We ran PBEsol+D3 on zinc-blende MgSe [F-43m, cubic] and found that its atomic volume is 26.0 Å^3/atom. When Cu2SiO3 [Cmc2_1, orthorhombic] is calculated with DFT (r2SCAN) (remark: doubtful), the directional harmonic mean hole mass ⟨1/mh*⟩⁻¹ is 1.405 m0, the G_Hill is 22.65 GPa, the modulus of elasticity (Hill average) is 60.54 GPa, the polycrystalline Poisson's ratio ν (Hill average) is 0.336 and the vL (polycrystal) is 4.593 km s⁻¹. We ran MS1 on Sr4As2HBr [R-3m, rhombohedral] and found that its ΔHf is -1.30 eV per atom. When S [Cmcm] (at 8 GPa) is calculated with SCAN+rVV10, the calculated minimum vertical band gap is 1.012 eV.